Crystal & Case & Theory & Remark & Mean bond length of NH2 bound to 1 cation (at the surface) [Å] & Mean Bader charge of NH2 bound to 1 cation (at the surface) [e] & Mean bond length of NH3 bound to 1 cation (at the surface) [Å] & Mean Bader charge of NH3 bound to 1 cation (at the surface) [e] & Mean bond length of O bound to 2 cations (at the surface) [Å] & Mean Bader charge of O bound to 2 cations (at the surface) [e] \\
\hline
unsupported 6-cation-layer HfO$_{2}$ (100) slab cleaved from the antipolar Pbca phase & indexing cell 10.0 Å × 5.2 Å × 5.0 Å, NH$_{3}$ uptake of 2 per 26 Å² per side & r2SCAN+rVV10 & not checked against measurements & 2.15 & -0.62 & 2.32 & 0.05 & 2.03 & -1.28 \\